{"compound": "monoclinic CsNa₂Se₃TaTe", "space_group": "Cm", "method": "r²SCAN", "formation energy [eV/atom]": -1.2}
{"compound": "trigonal PtS₁₀Sn₄", "space_group": "P3̄m1", "method": "rMS-RPBEl", "remark": "doubtful: it includes the strain energy of another functional's geometry", "formation energy [eV/atom]": -0.3}
{"compound": "rhombohedral Ag₃F₃O₃S", "space_group": "R3", "method": "AM05", "formation energy [eV/atom]": -0.9}
{"compound": "trigonal Mo₃S₂Se₆W", "space_group": "P3m1", "method": "GGA-PBEsol", "remark": "doubtful: it includes the strain energy of another functional's geometry", "formation energy [eV/atom]": -0.7}
{"compound": "tetragonal HfO₆Pb₂Sr", "space_group": "P4mm", "method": "SevenNet-l3i5 (machine-learned potential)", "formation energy [eV/atom]": -2.1}
{"compound": "trigonal Cu₄Ir₃Ta₃", "space_group": "P3m1", "method": "MACE-MPA-0 (machine-learned potential)", "formation energy [eV/atom]": 0.1}
{"compound": "orthorhombic GeSe", "space_group": "Pmma", "method": "LDA", "formation energy [eV/atom]": -0.1, "experiment": "GeSe (Pnma): formation enthalpy -50.3 kJ/mol (298.15 K)"}
{"compound": "orthorhombic Ba₂BiNb₂O₉Sc", "space_group": "Cmmm", "method": "GGA-PBEsol", "formation energy [eV/atom]": -2.7}
{"compound": "double perovskite Ba2ScNbO6", "space_group": "Fm-3m", "method": "GGA-PBEsol", "formation energy [eV/atom]": -3.3}
{"compound": "BaIn", "space_group": "Pm-3m", "method": "r²SCAN", "formation energy [eV/atom]": -0.5}
{"compound": "tetragonal Pd₆TaZn", "space_group": "P4/mmm", "method": "GGA-PBEsol", "formation energy [eV/atom]": -0.5}
{"compound": "HfCuSi2", "space_group": "P4/nmm", "method": "HSE", "formation energy [eV/atom]": -0.5}
{"compound": "tetragonal BiGd₂N", "space_group": "P4/nmm", "method": "GGA-PBEsol", "formation energy [eV/atom]": -1.4}
{"compound": "trigonal Ge₆SSe₃Te₂", "space_group": "P3m1", "method": "r²SCAN", "formation energy [eV/atom]": -0.1}
{"compound": "rhombohedral Co₃Hf₂Mn", "space_group": "R3̄m", "method": "LDA", "formation energy [eV/atom]": -0.4}
{"compound": "monoclinic Ag₃Pd₄Sn₂", "space_group": "C2/m", "method": "HSE", "formation energy [eV/atom]": -0.4}
{"compound": "orthorhombic CrTiV", "space_group": "Imma", "method": "MACE-MPA-0 (machine-learned potential)", "formation energy [eV/atom]": 0.2}
{"compound": "tetragonal Au₂CaSi₂", "space_group": "I4/mmm", "method": "r²SCAN", "formation energy [eV/atom]": -0.5}
{"compound": "hexagonal BaBrHO", "space_group": "P6₃mc", "method": "HSE", "remark": "doubtful: it includes the strain energy of another functional's geometry", "formation energy [eV/atom]": -2.2}
{"compound": "orthorhombic Ba₃Bi₂Li₂NaSb", "space_group": "Ima2", "method": "vdW-DF", "remark": "doubtful: it includes the strain energy of another functional's geometry", "formation energy [eV/atom]": -0.9}
{"compound": "tetragonal CoPt₂Zn", "space_group": "P4mm", "method": "r²SCAN", "formation energy [eV/atom]": -0.2}
{"compound": "LaAuSbBi", "space_group": "Pmm2", "method": "vdW-DF-C09", "remark": "doubtful: it includes the strain energy of another functional's geometry", "formation energy [eV/atom]": -0.7}
{"compound": "trigonal HfPtS₆Sn", "space_group": "P3m1", "method": "rev-vdW-DF2", "formation energy [eV/atom]": -0.9}
{"compound": "cubic AgPdY₂", "space_group": "Fm3̄m", "method": "r²SCAN", "formation energy [eV/atom]": -0.6}